Simulation summary

Cs10Ni2O4Te3 (space group Pmmm) by DFT (PBE) => crystal density 4.17 g/cm^3, energy relative to competing phases 118 meV/atom, E_coh 2.89 eV per atom